underdense amorphous InGaZnO4 of density 5.53 g/cm³, O atom (neighbours Zn at 1.96 Å (which has 4 O), In at 2.05 Å (6 O), In at 2.07 Å (6 O)), pristine structure from quench run 8, 1 eV line broadening, absolute energy scale set by the measured peak of ZnO by LAK with a full core hole on r2SCAN geometries (remark: such values missed their lab check; a learned potential made the glass) → photon energy at which the O K-edge absorption cross section first reaches 0.25 Mb 531.24 eV, intensity-weighted mean energy of the O K-edge absorption (528–548 eV) 538.21 eV, oxygen K-edge absorption peak energy (1st of 3 peaks) 533.5 eV, O K-edge photoabsorption peak location (no. 2 of 3) 538.1 eV, energy of the 3rd of 3 peaks in the O K-edge XAS spectrum 540.4 eV